Simulation summary

H_i in low-density a-InGaZnO4 (ρ = 5.53 g/cm³), S8 (168-atom structural model) by r2SCAN + transition-state theory (remark: a learned potential made the glass; the activation energy is too high, to judge by measurements) → base-10 logarithm of the defect diffusivity in cm²/s at 100 °C in the +1 charge state -17.8, base-10 logarithm of the defect diffusivity in cm²/s at 200 °C in the +1 charge state -14.3, base-10 logarithm of the defect diffusivity in cm²/s at 300 °C in the +1 charge state -12.0, base-10 logarithm of the defect diffusivity in cm²/s at 400 °C in the +1 charge state -10.4
H at an interstitial site in amorphous In-Al-Zn oxide (In:Al:Zn = 3:1:2 at. ratio), averaged over samples by HSE06 (relaxed in HSE06) + transition-state theory with r2SCAN prefactors (remark: a learned potential made the glass; the activation energy is too high, to judge by measurements on In-Ga-Zn oxides) → log₁₀(D / cm² s⁻¹) at 100 °C for EF = E_CBM, including trapping at q = -1 -18.6, log₁₀(D / cm² s⁻¹) at 200 °C for EF = E_CBM, including trapping at q = -1 -15.0, log₁₀(D / cm² s⁻¹) at 300 °C for EF = E_CBM, including trapping at q = -1 -12.6, log₁₀(D / cm² s⁻¹) at 400 °C for EF = E_CBM, including trapping at q = -1 -11.0